First-principles data

Si(100)-(2×1), with one H on each dimer atom, etch step H2O2(g) → H2O (near the surface, with no covalent bond to it) + O (on its neighbour Si and the site's own Si), with the surface's Si-Si (the named bond) parted (the first reaction of H2O2 near the Si-Si back bond of (*Si)2Si(OH)2; once the site has reacted with 1 H2O), 1.18 nm² cell; r2SCAN+rVV10; zero-point correction to the activation barrier from the adsorbed state -0.05 eV; ZPE correction to the transition-state energy (vs. separated reactants) 0.04 eV; zero-point energy correction to the pre-reaction adsorption energy 0.09 eV; zero-point correction to ΔE$_{r}$, infinitely separated reactants to product 0.07 eV
α-cristobalite SiO$_{2}$(101) with single silanols (one OH per surface Si) at 4.9 per nm², reaction Al-O-H* + HfCl4 → Al-O-HfCl3* + HCl (next cycle's ligand exchange; following O-H* + AlMe3 → O-AlMe2* + CH4 and then O-AlMe2* + H2O → O-AlMe(OH)* + CH4 and then O-AlMe(OH)* + H2O → O-Al(OH)2* + CH4; the grafted Al is bonded to one O and one OH of the surface), lateral cell area of 1.63 nm²; r2SCAN+rVV10; zero-point energy correction to the activation energy from the adsorbed state -0.10 eV; ZPE correction to the transition state energy, referenced to the separated reactants -0.08 eV; ΔZPE_ads before reaction 0.02 eV; ΔZPE of reaction (separated reactants → separated products) -0.11 eV